According to transition-state theory on rev-vdW-DF2//r²SCAN+rVV10, the reaction O-AlMe(OiPr)* + N2H4 → O-Al(OiPr)(NHNH2)* + CH4 (co-reactant's ligand exchange; following O-H* + AlMe2(OiPr) → O-AlMe(OiPr)* + CH4; the grafted Al is bonded to one O and one OH of the surface) on (101) surface of α-cristobalite SiO2 with 4.9 Q³ silanols per nm² (1.63 nm² surface cell) (remark: r2SCAN+rVV10 missed its lab check on barriers) has a log_10 k(300 °C) for barrier crossing by the adsorbed reactant (k in s⁻¹) of 1.1 and a log_10 k(400 °C) for barrier crossing by the adsorbed reactant (k in s⁻¹) of 2.8.

According to optB88-vdW//rev-vdW-DF2, SiBrI on (110)-oriented tetragonal MoSi2 with a mixed Mo/Si terminating layer (remark: the same calculation in rev-vdW-DF2 missed its lab check; some starts fell apart, so it may be short-lived) has a formation energy referenced to gas-phase HBr, SiH4, HI and H2 of -3.38 eV.